Computed values

When RhNiZn2 (Fm-3m) is calculated with r2SCAN+rVV10 (remark: doubtful: it includes the strain energy of another functional's geometry), the formation energy is -0.4 eV/atom.
We ran BEEF-vdW on Pb3ZnZr5 (P63/mcm) and found that its formation energy is -0.3 eV/atom.
When Cu2CsCl2I (P21/m) is calculated with PBEsol, the formation energy is -1.0 eV/atom.
When TiSc4N4 (I4/m) is calculated with r2SCAN, the formation energy is -1.9 eV/atom.
When AlFeO4 (I41md) is calculated with BEEF-vdW (remark: not the ground state; doubtful: it includes the strain energy of another functional's geometry), the formation energy is -1.8 eV/atom.
When Ni6RhZr2 (C2/m) is calculated with SevenNet-l3i5 (machine-learned potential), the formation energy is -0.4 eV/atom.
We ran r2SCAN on NiNbZrP (P21/m) and found that its formation energy is -0.9 eV/atom.
We ran PET-OMat-S (machine-learned potential) on Al3Fe4Ta (P4/mmm) and found that its formation energy is -0.3 eV/atom.